Crystal, System, Method, Remark, Result
D0a MoNi₃, "relaxed using the r2SCAN functional, a the shortest axis and b the longest", r2SCAN + SOC, -, vF (Fermi-surface average) 3.16 ×10⁵ m/s
dissociative attachment process e + MoH₂F₃ → F + MoH₂F₂⁻ in the gas phase, -, r2SCAN-D4//ωB97X-D3(BJ), not checked against measurements; a ground state's spin is unsure, 0 K thermochemical limit for the reaction 3.21 eV
additional cobalt atom in the amorphous TiO₂ matrix, "net charge +3, mean of the cells", HSE06 on r2SCAN geometries, not checked against measurements; a learned potential made the glass, migration barrier over 10 Å from the lowest-energy site 2.27 eV
OH adsorbed on Al/Co-terminated CoAl(110), -, rev-vdW-DF2, this method missed its lab check, E_form using H₂O gas and H₂ gas as references -0.86 eV
gaseous TaCl3(NEtMe), name: trichloro(ethylmethylamido)tantalum, ωB97X-D3(BJ), -, q_Hirshfeld(Ta) 0.53 e; minimum Hirshfeld charge on a single Cl atom -0.20 e; most positive Hirshfeld charge on a single Cl atom -0.17 e; stockholder (Hirshfeld) charge on the ethyl(methyl)amido ligand 0.04 e; Hirshfeld spin on Ta 0.80; minimum Hirshfeld atomic spin population ρs(Cl) 0.05
gas-phase reaction Al(EtCp)Cl2 → AlCl2 + EtCp, -, a collision-limit estimate on ωB97M-V//PBE0-D3(BJ) with Lindemann falloff, not checked against measurements, "log10 of the upper-bound rate coefficient in s⁻¹ (300 °C, 100 Pa N₂ buffer gas) -11.5"
"SiO₂ (amorphous, Si:OH = 6:1, model formula Si₃₆O₇₅H₆)", "reaction Si-O + HF → Si-F + H-O of one molecule with one Si-O bond, site selected for a low-lying product state, Si–O distance 1.62 Å, first shell of 4 O for the attacked Si and 2 Si for the leaving O, Si–O–Si = 138°", PBE0-D3(BJ) on r2SCAN+rVV10 geometries, not checked against measurements; the glass is a bond-switching model, reactant complex energy with respect to the isolated molecule and the empty glass -0.48 eV
clean W(110), "HfCl4 adsorbed on a full inhibitor layer of diethyl sulfide (bound by Et2S → C2H5S* + C2H5*; 2.7 per nm²), less one molecule per cell,, in-plane cell area 1.48 nm²", r2SCAN+rVV10, -, closest approach of the molecule's Hf to any surface W atom 3.17 Å; closest approach of the molecule's Cl to any surface W atom 2.55 Å; Hf height of the precursor above the pristine layer's top heavy atom -1.6 Å; net Bader charge of the adsorbed molecule -0.73 e